PbZnSeTe in Cc by GGA-PBEsol => mass per unit volume 7.009 g cm⁻³, mean NN distance 2.597 angstrom, a-axis length 8.737 angstrom, unit-cell parameter b 10.89 angstrom, unit-cell parameter c 6.434 angstrom, β (conventional cell) 132.2 °
MgZnPbTiO6 in No. 146 by GGA-PBEsol => hole effective mass (harmonic mean over directions) 1.937 mₑ
C34H44 in No. 2, under 3 GPa pressure by rVV10 (remark: doubtful) => CBM effective mass 2.20 mₑ
B1 lead sulfide, (110) biaxial strain, ε∥ = +1%, ε⊥ = 0 by GGA-PBEsol => strain energy 2.206 meV/atom, avg. in-plane stress (+ = tension) 1.357 GPa
PdNb2S6 in No. 12, +1% [010] uniaxial strain by r2SCAN+D3(BJ) => longest Pd–neighbour distance in the first coordination sphere 2.338 angstrom, mean transverse normal strain -0.192 %
Be4FeSn in No. 216 by PET-OMat-S (machine-learned potential) => mean atomic volume 10.1 Å³ per atom
Sc6YGaN8 in No. 5 by PET-OMAD-S (machine-learned potential) => mean atomic volume 11.4 Å³ per atom
HfTi3C3Si in No. 160 by revTPSS => density of states within about 0.2 eV of the Fermi energy 0.284 states/eV per atom